Simulation summary

compound  case  functional  structural energy difference relative to the R3m form [meV per atom]
4H-SiC  starting from P63mc structure 1  DFT-PBE  -0.13